Within GGA-PBEsol, Ag substituting for Cu (site 1 of 7) in CaHfCu7Hg3 [Pm] (7.14% Ag) is found to have a unit cell dimension a of 5.002 angstrom, a unit cell dimension b of 4.144 angstrom, a unit cell dimension c of 9.665 angstrom, an avg. dopant–NN distance (10 neighbors) of 2.747 angstrom and a per-atom volume change ΔV/V0 of 1.896 %.

Within GGA-PBE, NbVW2 [P2/m] is found to have a unit cell dimension a of 5.246 angstrom, a unit cell dimension b of 4.477 angstrom, a unit cell dimension c of 5.494 angstrom and a conventional-cell β of 99.67 degrees.

Within r²SCAN, Ag [R-3m] is found to have a unit cell dimension a of 2.910 angstrom, a unit cell dimension c of 21.30 angstrom, a density of 10.32 g/cm^3, a mean NN distance of 2.901 angstrom and a shortest interatomic distance of 2.901 angstrom. As measured, Ag (Fm-3m) has a density of 10.5 g/cm³ (bulk).

Within GGA-PBE, Ga substituting for Ge (site 1 of 2) in Ge3SiO8 [C2/m] (16.7% Ga) is found to have a unit cell dimension a of 8.859 angstrom, a unit cell dimension b of 5.738 angstrom, a unit cell dimension c of 4.443 angstrom, an avg. dopant–NN distance (6 neighbors) of 1.973 angstrom and a per-atom volume change ΔV/V0 of 1.174 %.

Cl substituting for O (next to 1 Nb and 1 Ti) in Ba2TiNbO6 [P4/mmm] (16.7% Cl) was studied in GGA-PBE, where its unit cell dimension a equals 4.094 angstrom, its unit cell dimension c equals 9.851 angstrom, its avg. dopant–NN distance (2 neighbors) equals 2.922 angstrom and its per-atom volume change ΔV/V0 equals 21.16 %.

S substituting for Se in WMoSeTe3 [P3m1] (1 in 4) was studied in rev-vdW-DF2, where its unit cell dimension a equals 3.468 angstrom, its unit cell dimension c equals 13.78 angstrom, its avg. dopant–NN distance (3 neighbors) equals 2.443 angstrom and its per-atom volume change ΔV/V0 equals -0.710 %.

Within GGA-PBEsol, W_Ti in C54 TiSi2 [Fddd] (1 in every 12 substituted) is found to have a unit cell dimension a of 4.758 angstrom, a unit cell dimension b of 8.175 angstrom, a unit cell dimension c of 8.501 angstrom, an avg. dopant–NN distance (10 neighbors) of 2.666 angstrom and a per-atom volume change ΔV/V0 of -0.473 %.

Within GGA-PBE, Zn substituting for In in HInO2 [Pmn21] (1 in 8) is found to have a unit cell dimension a of 3.305 angstrom, a unit cell dimension b of 4.632 angstrom, a unit cell dimension c of 5.345 angstrom, an avg. dopant–NN distance (6 neighbors) of 2.150 angstrom and a per-atom volume change ΔV/V0 of -1.705 %.